DFT results

Crystal	Symmetry	System	Method	Remark	Result
spinel zinc indate	-	gap: HSE06, wavelength: 532, thickness: 500	r2SCAN with independent particles and HSE06's gap, at 532 nm	-	refractive index at 532 nm, if that lies below the direct gap 2.04; birefringence at 532 nm, if that lies below the direct gap 0.000
orthorhombic Li₃Sr₃Cd	Imm2	-	r²SCAN	-	spin polarisation of the current, negative for the minority spin 0.00 %; lowest plasma frequency of any direction 3.17 eV; highest plasma frequency of any direction 3.79 eV; resistivity times mean free path 21.7 10⁻¹⁶ Ω m²; resistivity times mean free path, along the best axis 18.7 10⁻¹⁶ Ω m²; resistivity times mean free path, along the worst axis 25.0 10⁻¹⁶ Ω m²
monoclinic YRuO₄	P2₁/c	-	HSE	-	calculated least direct gap 1.89 eV
tetragonal Ba₂BiH	P4/nmm	-	r²SCAN	-	shear modulus 20 GPa; Young's modulus 50 GPa
orthorhombic Pb(BF₄)Cl(111) surface	Pmn2₁	-	r2SCAN+rVV10	-	surface energy 0.3 J/m²
MnFeB3	Cmcm	-	Meep, on r2SCAN	-	wire-grid extinction ratio at 365 nm 26.3 dB; wire-grid transmittance at 365 nm 65 %
tetragonal ZnIn₂SnP₄	I4̄2m	temperature: 300, mass of: P, mass: 75.0	Boltzmann equation in r2SCAN, with P's mass set to 75	-	share of the lattice thermal conductivity that is tunnelling between modes at 300 K by the Boltzmann equation in r2SCAN, with one element's mass changed 0.70 %; share of the heat-carrying phonons' scattering that is by four-phonon collisions at 300 K by the Boltzmann equation in r2SCAN, with one element's mass changed 9.4 %; free path beyond which half of the heat is carried at 300 K by the Boltzmann equation in r2SCAN, with one element's mass changed 307.4 nm; lattice thermal conductivity along a at 300 K by the Boltzmann equation in r2SCAN, with one element's mass changed 20.99 W/(m K); lattice thermal conductivity along b at 300 K by the Boltzmann equation in r2SCAN, with one element's mass changed 20.99 W/(m K); lattice thermal conductivity along c at 300 K by the Boltzmann equation in r2SCAN, with one element's mass changed 21.21 W/(m K)
Pr3O4I	Cmcm	-	HSE	4f levels left out	calculated least direct gap 5.43 eV
brannerite-type magnesium metavanadate	-	-	r2SCAN+U with the gap of HSE06, with independent particles	-	film's extinction coefficient k at 248 nm 1.18; film's refractive index n at 248 nm 3.17
hexagonal YAgO₂	P6₃/mmc	-	r²SCAN	-	calculated band gap 2.9 eV
ferroelectric lithium tantalate	R3c	-	DD-r2SCANH with spin-orbit coupling	-	excess of the least direct gap over the band gap by DD-r2SCANH 0.02 eV
monoclinic K₂Sb₃Te₆	C2/m	wavelength: 633, thickness: 10	r2SCAN+rVV10	-	yellowness b* -1; chroma C* 2; share of sunlight that a flat surface absorbs 60 %; transmittance of daylight through a film 10 nm thick 23 %; width of the hyperbolic range of photon energy 0.22 eV; contrast of the reflectance between polarisations at 633 nm 13 points
hexagonal Ca₃AsP₂	P6̄2m	-	r2SCAN+rVV10	-	magnetic moment 0.0 μB per atom
tetragonal Sr₂CaTi₃O₉	P4/mmm	-	HSE	-	calculated least direct gap 3.80 eV; density 4.78 g/cm³; energy above competing phases 20 meV/atom
hexagonal Ca₃(BO₃)P(101̄2) surface	P6₃/mmc	-	r2SCAN+rVV10	-	surface energy 1.1 J/m²
tetragonal RuBe₄	I4/m	-	r²SCAN	-	formation energy -0.2 eV per atom
Lu2S3	R-3c	-	r2SCAN's bands fitted to HSE06's (with spin-orbit coupling)	-	band gap of the bands used, in HSE06 with spin-orbit coupling 3.46 eV
trigonal PtAs	P3̄m1	-	r²SCAN	-	volume 19 Å³ per atom
monoclinic YTa₃O₉	P2₁/m	-	r²SCAN	-	shear modulus 114 GPa; Young's modulus 290 GPa
orthorhombic ZrRhCu	Pnma	-	r²SCAN	-	shear modulus 39 GPa; Young's modulus 109 GPa
Cd4SeS3	Pmn21	-	r²SCAN	-	formation energy -0.8 eV per atom
cubic ordered Mg₀.₇₅Hg₀.₂₅Te	P4̄3m	-	r²SCAN	-	electronic permittivity by r2SCAN 6.30
rhombohedral Bi₄TeSe₂	R3̄m	-	r2SCAN+D4	-	formation energy -0.3 eV per atom
orthorhombic MnNiSi	Pnma	-	r2SCAN+DMFT at 600 K with a fixed double counting	-	resistivity's change with a tenth of the assumed scattering rate 1 %; paramagnet's power factor at 600 K by DMFT 0.0 μW/(cm K²); paramagnet's electronic thermal conductivity at 600 K by DMFT 7.2 W/(m K)